DFT results

crystal & space group & theory & result \\
\hline
La$_3$Ru$_3$Al & Cmcm, orthorhombic & r²SCAN & ε$_2$ at 0.5 eV excluding the intraband (Drude) term 48; ε$_2$ at 0.75 eV excluding the intraband (Drude) term 42; ε$_2$ at 1 eV excluding the intraband (Drude) term 45; ε$_2$ at 1.25 eV excluding the intraband (Drude) term 37; ε$_2$ at 1.5 eV excluding the intraband (Drude) term 31; ε$_2$ at 2 eV excluding the intraband (Drude) term 28 \\
SrAu$_9$Zn$_3$ & C2/m, monoclinic & r²SCAN & ε$_2$ at 3 eV excluding the intraband (Drude) term 6.0; ε$_2$ at 5 eV excluding the intraband (Drude) term 4.9 \\
BaPtZn$_2$ & Cmcm, orthorhombic & r²SCAN & ε$_2$ at 0.5 eV excluding the intraband (Drude) term 45; ε$_2$ at 0.75 eV excluding the intraband (Drude) term 42; ε$_2$ at 1 eV excluding the intraband (Drude) term 29; ε$_2$ at 1.25 eV excluding the intraband (Drude) term 22; ε$_2$ at 1.5 eV excluding the intraband (Drude) term 19; ε$_2$ at 2 eV excluding the intraband (Drude) term 14 \\
ZrSnTe & P4/nmm, tetragonal & r²SCAN & ε$_2$ at 0.5 eV excluding the intraband (Drude) term 5.7; ε$_2$ at 0.75 eV excluding the intraband (Drude) term 4.4; ε$_2$ at 1 eV excluding the intraband (Drude) term 7.8; ε$_2$ at 1.25 eV excluding the intraband (Drude) term 14; ε$_2$ at 1.5 eV excluding the intraband (Drude) term 20; ε$_2$ at 2 eV excluding the intraband (Drude) term 19 \\
CaAgSb$_2$ & P4/nmm, tetragonal & r²SCAN+rVV10 & ε$_2$ at 0.5 eV excluding the intraband (Drude) term 114; ε$_2$ at 0.75 eV excluding the intraband (Drude) term 64; ε$_2$ at 1 eV excluding the intraband (Drude) term 25; ε$_2$ at 1.25 eV excluding the intraband (Drude) term 12; ε$_2$ at 1.5 eV excluding the intraband (Drude) term 7.2; ε$_2$ at 2 eV excluding the intraband (Drude) term 3.5 \\
SrCu$_6$Si$_4$ & P-6m2, hexagonal & r²SCAN & ε$_2$ at 0.5 eV excluding the intraband (Drude) term 91; ε$_2$ at 0.75 eV excluding the intraband (Drude) term 62; ε$_2$ at 1 eV excluding the intraband (Drude) term 43; ε$_2$ at 1.25 eV excluding the intraband (Drude) term 39; ε$_2$ at 1.5 eV excluding the intraband (Drude) term 30; ε$_2$ at 2 eV excluding the intraband (Drude) term 16 \\
YbIr$_3$B$_2$ & P6/mmm, hexagonal & r²SCAN & ε$_2$ at 0.5 eV excluding the intraband (Drude) term 50; ε$_2$ at 0.75 eV excluding the intraband (Drude) term 25; ε$_2$ at 1 eV excluding the intraband (Drude) term 17; ε$_2$ at 1.25 eV excluding the intraband (Drude) term 18; ε$_2$ at 1.5 eV excluding the intraband (Drude) term 14; ε$_2$ at 2 eV excluding the intraband (Drude) term 15 \\
CoRh$_2$Al$_4$ & P4/mmm, tetragonal & r²SCAN & ε$_2$ at 3 eV excluding the intraband (Drude) term 9.5; ε$_2$ at 5 eV excluding the intraband (Drude) term 7.0 \\
LaCuAsP & Imm2 & r²SCAN & ε$_2$ at 0.5 eV excluding the intraband (Drude) term 20; ε$_2$ at 0.75 eV excluding the intraband (Drude) term 11; ε$_2$ at 1 eV excluding the intraband (Drude) term 8.5; ε$_2$ at 1.25 eV excluding the intraband (Drude) term 8.3; ε$_2$ at 1.5 eV excluding the intraband (Drude) term 9.2; ε$_2$ at 2 eV excluding the intraband (Drude) term 13 \\
Hf & P6/mmm & r²SCAN & ε$_2$ at 0.5 eV excluding the intraband (Drude) term 83; ε$_2$ at 0.75 eV excluding the intraband (Drude) term 52; ε$_2$ at 1 eV excluding the intraband (Drude) term 33; ε$_2$ at 1.25 eV excluding the intraband (Drude) term 25; ε$_2$ at 1.5 eV excluding the intraband (Drude) term 21; ε$_2$ at 2 eV excluding the intraband (Drude) term 19 \\
LiBaTl4 & Cmcm & r²SCAN & ε$_2$ at 3 eV excluding the intraband (Drude) term 6.8; ε$_2$ at 5 eV excluding the intraband (Drude) term 3.5 \\
Pb$_2$SbBr & R-3m, rhombohedral & r²SCAN+rVV10 & ε$_2$ at 0.5 eV excluding the intraband (Drude) term 2.3; ε$_2$ at 0.75 eV excluding the intraband (Drude) term 4.5; ε$_2$ at 1 eV excluding the intraband (Drude) term 7.5; ε$_2$ at 1.25 eV excluding the intraband (Drude) term 8.1; ε$_2$ at 1.5 eV excluding the intraband (Drude) term 12; ε$_2$ at 2 eV excluding the intraband (Drude) term 24 \\
Sr$_3$Zn$_9$In$_2$ & Immm, orthorhombic & r²SCAN & ε$_2$ at 0.5 eV excluding the intraband (Drude) term 88; ε$_2$ at 0.75 eV excluding the intraband (Drude) term 59; ε$_2$ at 1 eV excluding the intraband (Drude) term 47; ε$_2$ at 1.25 eV excluding the intraband (Drude) term 37; ε$_2$ at 1.5 eV excluding the intraband (Drude) term 30; ε$_2$ at 2 eV excluding the intraband (Drude) term 21 \\
Ba$_2$Pt$_2$In$_3$Sn & Cm, monoclinic & r²SCAN & ε$_2$ at 0.5 eV excluding the intraband (Drude) term 54; ε$_2$ at 0.75 eV excluding the intraband (Drude) term 36; ε$_2$ at 1 eV excluding the intraband (Drude) term 24; ε$_2$ at 1.25 eV excluding the intraband (Drude) term 20; ε$_2$ at 1.5 eV excluding the intraband (Drude) term 19; ε$_2$ at 2 eV excluding the intraband (Drude) term 14 \\
TbNb$_6$Sn$_6$ & P6/mmm, hexagonal & r²SCAN & ε$_2$ at 0.5 eV excluding the intraband (Drude) term 62; ε$_2$ at 0.75 eV excluding the intraband (Drude) term 53; ε$_2$ at 1 eV excluding the intraband (Drude) term 37; ε$_2$ at 1.25 eV excluding the intraband (Drude) term 34; ε$_2$ at 1.5 eV excluding the intraband (Drude) term 29; ε$_2$ at 2 eV excluding the intraband (Drude) term 19 \\
BaPd$_4$Si$_4$ & I4/m, tetragonal & r²SCAN & ε$_2$ at 0.5 eV excluding the intraband (Drude) term 25; ε$_2$ at 0.75 eV excluding the intraband (Drude) term 18; ε$_2$ at 1 eV excluding the intraband (Drude) term 11; ε$_2$ at 1.25 eV excluding the intraband (Drude) term 11; ε$_2$ at 1.5 eV excluding the intraband (Drude) term 12; ε$_2$ at 2 eV excluding the intraband (Drude) term 19 \\
Mo$_2$Co$_3$Si Laves phase & - & r²SCAN & ε$_2$ at 3 eV excluding the intraband (Drude) term 26; ε$_2$ at 5 eV excluding the intraband (Drude) term 9.9 \\
Pd$_9$AgZn$_2$ & P4/mmm, tetragonal & r²SCAN & ε$_2$ at 3 eV excluding the intraband (Drude) term 8.7; ε$_2$ at 5 eV excluding the intraband (Drude) term 5.1 \\
Sc$_6$GeAs$_2$Se$_3$ & C2/m, monoclinic & r²SCAN & ε$_2$ at 0.5 eV excluding the intraband (Drude) term 1.4; ε$_2$ at 0.75 eV excluding the intraband (Drude) term 1.0; ε$_2$ at 1 eV excluding the intraband (Drude) term 2.9; ε$_2$ at 1.25 eV excluding the intraband (Drude) term 5.2; ε$_2$ at 1.5 eV excluding the intraband (Drude) term 6.7; ε$_2$ at 2 eV excluding the intraband (Drude) term 9.8 \\
NiRhZn & P-3m1, trigonal & r²SCAN & ε$_2$ at 3 eV excluding the intraband (Drude) term 13; ε$_2$ at 5 eV excluding the intraband (Drude) term 6.3 \\
IrInGe & P4/nmm & r²SCAN & ε$_2$ at 0.5 eV excluding the intraband (Drude) term 63; ε$_2$ at 0.75 eV excluding the intraband (Drude) term 52; ε$_2$ at 1 eV excluding the intraband (Drude) term 31; ε$_2$ at 1.25 eV excluding the intraband (Drude) term 19; ε$_2$ at 1.5 eV excluding the intraband (Drude) term 12; ε$_2$ at 2 eV excluding the intraband (Drude) term 8.0 \\
Rh3Zn & Cmmm & r²SCAN & ε$_2$ at 3 eV excluding the intraband (Drude) term 12; ε$_2$ at 5 eV excluding the intraband (Drude) term 6.0 \\
AuSi & C2/m & r²SCAN & ε$_2$ at 0.5 eV excluding the intraband (Drude) term 0.74; ε$_2$ at 0.75 eV excluding the intraband (Drude) term 4.8; ε$_2$ at 1 eV excluding the intraband (Drude) term 9.2; ε$_2$ at 1.25 eV excluding the intraband (Drude) term 17; ε$_2$ at 1.5 eV excluding the intraband (Drude) term 19; ε$_2$ at 2 eV excluding the intraband (Drude) term 27 \\
Nb2Ru5SiB2 & P4/mbm & r²SCAN & ε$_2$ at 0.5 eV excluding the intraband (Drude) term 37; ε$_2$ at 0.75 eV excluding the intraband (Drude) term 8.7; ε$_2$ at 1 eV excluding the intraband (Drude) term 8.1; ε$_2$ at 1.25 eV excluding the intraband (Drude) term 14; ε$_2$ at 1.5 eV excluding the intraband (Drude) term 23; ε$_2$ at 2 eV excluding the intraband (Drude) term 28 \\
Tb5NiPb3 & P63/mcm & r²SCAN & ε$_2$ at 0.5 eV excluding the intraband (Drude) term 52; ε$_2$ at 0.75 eV excluding the intraband (Drude) term 37; ε$_2$ at 1 eV excluding the intraband (Drude) term 23; ε$_2$ at 1.25 eV excluding the intraband (Drude) term 18; ε$_2$ at 1.5 eV excluding the intraband (Drude) term 19; ε$_2$ at 2 eV excluding the intraband (Drude) term 15 \\
LiTh$_2$Ir$_4$Si$_3$ & P-4m2, tetragonal & r²SCAN & ε$_2$ at 0.5 eV excluding the intraband (Drude) term 34; ε$_2$ at 0.75 eV excluding the intraband (Drude) term 24; ε$_2$ at 1 eV excluding the intraband (Drude) term 27; ε$_2$ at 1.25 eV excluding the intraband (Drude) term 24; ε$_2$ at 1.5 eV excluding the intraband (Drude) term 19; ε$_2$ at 2 eV excluding the intraband (Drude) term 17 \\
V$_6$Mo$_5$Ni & Immm, orthorhombic & r²SCAN & ε$_2$ at 3 eV excluding the intraband (Drude) term 23; ε$_2$ at 5 eV excluding the intraband (Drude) term 13 \\
CaPdAl3 & Pnma & r²SCAN & ε$_2$ at 0.5 eV excluding the intraband (Drude) term 64; ε$_2$ at 0.75 eV excluding the intraband (Drude) term 70; ε$_2$ at 1 eV excluding the intraband (Drude) term 38; ε$_2$ at 1.25 eV excluding the intraband (Drude) term 26; ε$_2$ at 1.5 eV excluding the intraband (Drude) term 22; ε$_2$ at 2 eV excluding the intraband (Drude) term 20 \\
MgPd$_2$Zn$_2$ & C2/m, monoclinic & r²SCAN & ε$_2$ at 0.5 eV excluding the intraband (Drude) term 37; ε$_2$ at 0.75 eV excluding the intraband (Drude) term 45; ε$_2$ at 1 eV excluding the intraband (Drude) term 39; ε$_2$ at 1.25 eV excluding the intraband (Drude) term 25; ε$_2$ at 1.5 eV excluding the intraband (Drude) term 17; ε$_2$ at 2 eV excluding the intraband (Drude) term 9.2 \\
NbCuAl & Amm2, orthorhombic & r²SCAN & ε$_2$ at 0.5 eV excluding the intraband (Drude) term 67; ε$_2$ at 0.75 eV excluding the intraband (Drude) term 56; ε$_2$ at 1 eV excluding the intraband (Drude) term 53; ε$_2$ at 1.25 eV excluding the intraband (Drude) term 51; ε$_2$ at 1.5 eV excluding the intraband (Drude) term 33; ε$_2$ at 2 eV excluding the intraband (Drude) term 21 \\
NiZn$_2$ & Pnma, orthorhombic & r²SCAN & ε$_2$ at 0.5 eV excluding the intraband (Drude) term 55; ε$_2$ at 0.75 eV excluding the intraband (Drude) term 39; ε$_2$ at 1 eV excluding the intraband (Drude) term 42; ε$_2$ at 1.25 eV excluding the intraband (Drude) term 38; ε$_2$ at 1.5 eV excluding the intraband (Drude) term 22; ε$_2$ at 2 eV excluding the intraband (Drude) term 14 \\
Lu$_5$In$_3$ & P6$_3$/mcm, hexagonal & r²SCAN & ε$_2$ at 3 eV excluding the intraband (Drude) term 8.3; ε$_2$ at 5 eV excluding the intraband (Drude) term 8.1 \\